Simulation summary

Zr2AlC [R-3m] by HSE06 (remark: doubtful: it includes the strain energy of another functional's geometry) → ΔEf -0.77 eV per atom
Ti3PtZn2 [#164] by PBEsol → ΔEf -0.40 eV per atom
MgHgO2 [Pmmn] by PBEsol → ΔEf -1.43 eV per atom
thallium mononitrate [#160] by LDA (remark: doubtful: it includes the strain energy of another functional's geometry) → ΔEf -0.80 eV per atom; vs measured: TlNO3 (Pnma): formation enthalpy = -244 kJ/mol (298 K)
Na2PdH6 [Fm-3m] by LDA → ΔEf -0.34 eV per atom
Ba2MgAl2As4 [#12] by PET-OMAD-S (machine-learned potential) → ΔEf -0.81 eV per atom
Co5Al [#65] by r2SCAN → ΔEf -0.13 eV per atom
ScInS2 [#166] by HSE06 → ΔEf -1.44 eV per atom
Mg2Sc2N2SO [#139] by HSE06 → ΔEf -1.85 eV per atom
L21 TaNi2Al by PBEsol → ΔEf -0.47 eV per atom
Fe4Ni5 [#139] by HSE06 (remark: doubtful: it relaxed to a cell whose proportions differ from the given one's by over 8%) → ΔEf -0.20 eV per atom
Hf2InN [#194] by MACE-MPA-0 (machine-learned potential) → ΔEf -1.04 eV per atom